Computed values

DFT-PBEsol predicts that Ag4 Hg2 S5 Se3 Sn2 (P1) has an energy of mixing ΔE_mix (reference states: Ag₂HgSnSe₄ and Ag₂HgSnS₄, both in space group Pmn21) of 0.486 meV per atom.